Formula; Space group; Functional; Result
Rb2PbBr3Cl; Immm, #71; r2SCAN+rVV10; "hole mass (along b) 0.19 m_e; hole mass (along a) 0.27 m_e"
Tl3Cd2F7; I4/mmm, #139; r²SCAN; "electron density of states mass 2.7 m_e; effective density of conduction states at 300 K 1.1e+20 per cm³; distance to the next conduction band 0.16 eV; hole mass 2.7 m_e; hole density of states mass 6.7 m_e; effective density of valence states at 300 K 4.3e+20 per cm³"
(VO)2(SeO3)2·5H2O; C2/c, #15; r2SCAN+U+rVV10; electron effective mass 21.00 m_e
CaY2Te4; P2/m; r2SCAN+rVV10; elastic constant (C46) 7.0 GPa